Computed values

Within HSE06, the (110) surface of tetragonal NiCo₂Y₃ (P4/mmm) (7.0 Å thin film) is found to have a workfunction of 3.60 eV.